DFT results

When a P vacancy next to a substitutional C impurity at the P site in InP (C1-symmetric defect with net charge 0) is calculated with r2SCAN meta-GGA, the mean distance from C to 3 In neighbours (for the defect's C, 64-site cell, one k-point) is 2.215 Å and the net spin moment is 0 μB.